CoTaTe2 [P3m1, #156]
functional: r2SCAN+rVV10
G: 25.7 GPa
E-modulus: 66.1 GPa
ν: 0.28
ρ_calc: 8.69 g/cc
hydrostatic bulk modulus: 38.4 GPa
universal elastic anisotropy index: 4.6

CoLaN [P42/mmc, #131]
functional: r2SCAN meta-GGA
G: 55.9 GPa
E-modulus: 147 GPa
ν: 0.31
ρ_calc: 7.05 g/cc
hydrostatic bulk modulus: 129 GPa
universal elastic anisotropy index: 1.3

Cd13K [Fm-3c, #226]
functional: r2SCAN meta-GGA
G: 30.3 GPa
E-modulus: 75.5 GPa
ν: 0.25
ρ_calc: 7.51 g/cc
hydrostatic bulk modulus: 49.8 GPa
universal elastic anisotropy index: 0.12

Sc2FeSnC [P4/mmm]
functional: r2SCAN meta-GGA
G: 72.1 GPa
E-modulus: 178 GPa
ν: 0.23
ρ_calc: 5.56 g/cc
hydrostatic bulk modulus: 111 GPa
universal elastic anisotropy index: 0.17

AlCSiY2 [P21/m, #11]
functional: r2SCAN meta-GGA
G: 58.2 GPa
E-modulus: 144 GPa
ν: 0.24
ρ_calc: 4.15 g/cc
hydrostatic bulk modulus: 89.5 GPa
universal elastic anisotropy index: 0.21

P4SiSr4 [P-43n, #218]
functional: r2SCAN+rVV10
G: 34.2 GPa
E-modulus: 84.9 GPa
ν: 0.24
ρ_calc: 3.50 g/cc
hydrostatic bulk modulus: 54.6 GPa
universal elastic anisotropy index: 0.11

Au2Bi2Sr3 [C2/m, #12]
functional: r2SCAN+rVV10
G: 20.5 GPa
E-modulus: 52.9 GPa
ν: 0.29
ρ_calc: 8.21 g/cc
hydrostatic bulk modulus: 41.3 GPa
universal elastic anisotropy index: 0.47

tetragonal bismuth oxide iodide [P4/nmm, #129]
functional: r2SCAN+rVV10
G: 22.4 GPa
E-modulus: 55.9 GPa
ν: 0.25
ρ_calc: 7.94 g/cc
hydrostatic bulk modulus: 28.2 GPa
universal elastic anisotropy index: 2.5
experiment: density 7.922 g/cm³ (tetragonal, 298 K)

Al3Sb3Sc10 [P-62m, #189]
functional: r2SCAN meta-GGA
G: 55.9 GPa
E-modulus: 135 GPa
ν: 0.21
ρ_calc: 4.16 g/cc
hydrostatic bulk modulus: 75.7 GPa
universal elastic anisotropy index: 0.05

Ba7Ca2Mn3O20V2 [R-3m, #166]
functional: r2SCAN+U
G: 47.9 GPa
E-modulus: 123 GPa
ν: 0.29
ρ_calc: 5.33 g/cc
hydrostatic bulk modulus: 95.2 GPa
universal elastic anisotropy index: 0.28

FeTi2(PO4)3 [R-3c]
functional: r2SCAN+U
G: 63.6 GPa
E-modulus: 166 GPa
ν: 0.31
ρ_calc: 3.28 g/cc
hydrostatic bulk modulus: 143 GPa
universal elastic anisotropy index: 0.06

AuIn3La4 [P4/mmm, #123]
functional: r2SCAN meta-GGA
G: 20.2 GPa
E-modulus: 53.9 GPa
ν: 0.33
ρ_calc: 7.62 g/cc
hydrostatic bulk modulus: 52.9 GPa
universal elastic anisotropy index: 2.1

La6PS3Se2 [C2/m, #12]
functional: r2SCAN+rVV10
G: 43.1 GPa
E-modulus: 110 GPa
ν: 0.28
ρ_calc: 5.83 g/cc
hydrostatic bulk modulus: 81.6 GPa
universal elastic anisotropy index: 2.0

BaRuAl4 [Pmma]
functional: r2SCAN meta-GGA
G: 32.9 GPa
E-modulus: 82.5 GPa
ν: 0.25
ρ_calc: 4.39 g/cc
hydrostatic bulk modulus: 53.8 GPa
universal elastic anisotropy index: 0.97

Ge2IrMg4Ru [P-6m2, #187]
functional: r2SCAN meta-GGA
G: 56.1 GPa
E-modulus: 143 GPa
ν: 0.27
ρ_calc: 6.40 g/cc
hydrostatic bulk modulus: 95.3 GPa
universal elastic anisotropy index: 0.33

Mn3NiP2 [Pmc21]
functional: r2SCAN meta-GGA
G: 68.4 GPa
E-modulus: 167 GPa
ν: 0.22
ρ_calc: 6.24 g/cc
hydrostatic bulk modulus: 97.8 GPa
universal elastic anisotropy index: 0.07